Calculated properties

Compound & Case & Functional & Remark & Atoms-in-molecules (AIM) charge on N in the ground state [e] & Bader charge on N in the core-hole state, including the charge of the hole [e] \\
\hline
Si$_3$N$_4$(0001) (β phase, NH$_2$: 6.0 nm⁻², NH: 6.0 nm⁻²) & surface N atom (bonded to 3 H and Si; donating an H bond to N, donating 2 H bonds to O; level with the adsorbate-free surface's top heavy atom) beside reacted acetylacetone (enol) (split into C5H7O2 (with no bond to the surface) and H (on N)), θ = 0.67 nm⁻² & r2SCAN on r2SCAN+rVV10 geometries & other products may be lower & -1.60 & -1.46 \\